Simulation summary

| Compound | System | Functional | Remark | log10(equilibrium coverage) of the molecularly adsorbed species at 250 °C, as a fraction of sites and with reactions neglected |
|---|---|---|---|---|
| a-HfO2 slab with 6.7 surface OH per nm² | HfCl4 adsorbed on a full inhibitor layer of methanethiol (bound by MeSH + OH* → CH3S* + H2O; 3.3 per nm²), 10 Pa gas pressure, 1.19 nm² cell | transition-state theory on rev-vdW-DF2//r2SCAN+rVV10 | not checked against measurements; one patch of a glass that a learned potential made; with estimated vibrations | -2.1 |